Simulation summary

beta-silicon nitride, O_N–Hᵢ complex, on the N site with 3 Si neighbours at a mean 1.74 Å, net spin 0 μB at charge -2 and 1 μB at charge -3, in a metastable form at charge -2 by HISS (remark: it has rearranged away from the named sites; one charge is never the lowest (negative U); the pair isn't bound at some charges) → offset ΔQ of the potential energy curve minima for charge states -2 and -3 2.45 amu^½ Å, maximum atomic displacement between charge states -2 and -3 0.25 Å
hexagonal gallium nitride, O_N–V_N complex, net spin 0 μB at charge +2 and 1 μB at charge +1, in a metastable form at charge +2 by DD-r²SCAN (remark: the pair isn't bound at some charges) → offset ΔQ of the potential energy curve minima for charge states +2 and +1 2.83 amu^½ Å, maximum atomic displacement between charge states +2 and +1 0.18 Å
silicon-I, Al_Si–Ga_Si complex, net spin 0 μB at charge 0 and 1 μB at charge -1 by DFT-HSE06 → offset ΔQ of the potential energy curve minima for charge states 0 and -1 2.08 amu^½ Å, maximum atomic displacement between charge states 0 and -1 0.22 Å